Simulation summary

* hexafluoroacetylacetone (enol) adsorbed on Si(110), with one H on each top Si atom, coverage 0.80 per nm², reacted: C5H3O2F6 (with H from the surface, on Si): RPBE-D3//r2SCAN+rVV10 (remark: not checked against measurements; other products may be lower) ΔE_ads, reactive, from the gas phase (exothermic < 0) -1.09 eV
* ClF3 adsorbed on amorphous HfO2 with 6.7 F per nm², coverage 0.84 per nm², reacted: split into F2Cl (on Hf) and F (on Hf), 1 Cl-F bond opened: RPBE-D3//r2SCAN+rVV10 (remark: not checked against measurements; one small patch, and a learned potential made the glass; the surface is metastable, as it has a lower form; other products may be lower) ΔE_ads, reactive, from the gas phase (exothermic < 0) -1.79 eV
* SiH2Cl2 on GaN(10-10) with each top-layer Ga capped by one F and each top-layer N by one H, coverage 1.01 per nm², reacted: split into SiH2FCl (with F from the surface, unbound) and Cl (on Ga), 1 Si-Cl bond opened: RPBE-D3//r2SCAN+rVV10 (remark: not checked against measurements; other products may be lower) ΔE_ads, reactive, from the gas phase (exothermic < 0) -1.19 eV